{"compound": "monoclinic W3MoSe4Te3S", "space_group": "Pm", "system": "[100], [010] shear strain component = +3.38%", "method": "PBE+D3(BJ)", "mean NN distance [Å]": 2.540, "minimum distance from Se to its nearest neighbors [Å]": 2.519, "longest Se bond length in the first coordination shell [Å]": 2.561}
{"compound": "trigonal Al6P5As", "space_group": "P3m1", "system": "cell parameters taken from Ga6P5As", "method": "DFT-PBE", "mean NN distance [Å]": 2.394, "mean bond length between the Al site and its 4 nearest neighbours [Å]": 2.401}
{"compound": "ZrIr4Hg", "space_group": "F-43m", "system": "on the lattice of ZrIr4In", "method": "DFT (LDA)", "mean NN distance [Å]": 2.722, "mean bond length between the Hg site and its 16 nearest neighbours [Å]": 3.057}
{"compound": "trigonal LuTiSeO6", "space_group": "P312", "system": "cell parameters taken from LuTiSO6", "method": "DFT-PBE", "mean NN distance [Å]": 1.929, "mean bond length between the Se site and its 6 nearest neighbours [Å]": 1.891}
{"compound": "orthorhombic CoNiB", "space_group": "Ima2", "system": "-1.5% equibiaxial strain in (001), other strain components zero", "method": "DFT-PBE", "mean NN distance [Å]": 2.093, "minimum distance from Ni to its nearest neighbors [Å]": 2.104, "longest Ni bond length in the first coordination shell [Å]": 2.658}
{"compound": "orthorhombic RuRhCo2Al4", "space_group": "Pmm2", "system": "ε = +1.6% along [010], all other strain components zero", "method": "DFT-PBEsol", "mean NN distance [Å]": 2.486, "minimum distance from Rh to its nearest neighbors [Å]": 2.512, "longest Rh bond length in the first coordination shell [Å]": 2.989}
{"compound": "cubic Sc3YN", "space_group": "Pm-3m", "system": "cell parameters taken from Sc3InN", "method": "DFT-PBE", "mean NN distance [Å]": 2.422, "mean bond length between the Y site and its 12 nearest neighbours [Å]": 3.163}
{"compound": "monoclinic Na2CuSi2O6", "space_group": "P21/c", "system": "cell parameters taken from Na2CuC2O6", "method": "DFT-PBE", "mean NN distance [Å]": 1.781, "mean bond length between the Si site and its 3 nearest neighbours [Å]": 1.650}
{"compound": "hexagonal YRu3Si2", "space_group": "P6/mmm", "system": "cell parameters taken from YRu3Al2", "method": "DFT-PBEsol", "mean NN distance [Å]": 2.610, "mean bond length between the Si site and its 6 nearest neighbours [Å]": 2.506}
{"compound": "HfW2N3", "space_group": "P2/m", "system": "on the lattice of HfNb2N3", "method": "DFT-r2SCAN", "mean NN distance [Å]": 2.155, "mean bond length between the W site and its 6 nearest neighbours [Å]": 2.220}
{"compound": "monoclinic Nb2Se3", "space_group": "P21/m", "system": "-1.5% equibiaxial strain in (001), other strain components zero", "method": "DFT-r2SCAN", "mean NN distance [Å]": 2.567, "minimum distance from Nb to its nearest neighbors [Å]": 2.507, "longest Nb bond length in the first coordination shell [Å]": 2.952}
{"compound": "trigonal LaBiGa2O6", "space_group": "P-3m1", "system": "cell parameters taken from LaBiAl2O6", "method": "DFT-PBEsol", "mean NN distance [Å]": 1.989, "mean bond length between the Ga site and its 2 nearest neighbours [Å]": 1.840}
{"compound": "orthorhombic IrCu3", "space_group": "Cmmm", "system": "cell parameters taken from NiCu3", "method": "DFT-PBEsol", "mean NN distance [Å]": 2.373, "mean bond length between the Ir site and its 14 nearest neighbours [Å]": 2.648}
{"compound": "trigonal ScInAl2As4", "space_group": "P3m1", "system": "+1.5% equibiaxial strain in (0001), other strain components zero", "method": "DFT (LDA)", "mean NN distance [Å]": 2.521, "minimum distance from As to its nearest neighbors [Å]": 2.452, "longest As bond length in the first coordination shell [Å]": 2.648}
{"compound": "rhombohedral CsGeBr3", "space_group": "R3m", "system": "+2.25% shear strain between [0001] and [11-20]", "method": "DFT-PBEsol", "mean NN distance [Å]": 2.866, "minimum distance from Ge to its nearest neighbors [Å]": 2.599, "longest Ge bond length in the first coordination shell [Å]": 2.945}
{"compound": "trigonal ordered In0.75Ga0.25Se", "space_group": "P3m1", "system": "[1-100], [0001] shear strain component = +5.4%", "method": "PBE+D3(BJ)", "mean NN distance [Å]": 2.615, "minimum distance from In to its nearest neighbors [Å]": 2.624, "longest In bond length in the first coordination shell [Å]": 2.787}